Computed values

Task: estimate the LDA result for Li on the Ta site in cubic perovskite TaKO₃ (1 out of 8).
Answer: theoretical widest gap in the density of states around EF 1.765 eV and theoretical ε(lowest unoccupied) − ε(highest occupied) 0.000 eV
In experiments on TaKO3 (Pm-3m), the band gap is 3.5 eV (n-type).

Q: What does ωB97X give for Hf substituting for Zr in ZrNbNO3 in P21 (1 in 4)?
A: The theoretical widest gap in the density of states around EF is 8.686 eV and the theoretical ε(lowest unoccupied) − ε(highest occupied) is 8.686 eV.

Q: What does HSE06 give for a neutral Ag vacancy defect in AgRb₂AsS₄ in P1̄, triclinic (32-atom supercell)?
A: The theoretical widest gap in the density of states around EF is 2.630 eV and the theoretical ε(lowest unoccupied) − ε(highest occupied) is 0.000 eV.

Q: What does TPSSh give for P on the O site (next to 4 La) in pyrochlore Zr₂La₂O₇ (1 out of 28)?
A: The theoretical widest gap in the density of states around EF is 2.747 eV, the theoretical ε(lowest unoccupied) − ε(highest occupied) is 1.181 eV, the net spin magnetic moment per cell is 1 Bohr magnetons and the highest spin magnetic moment among all atomic sites is 0.330 Bohr magnetons.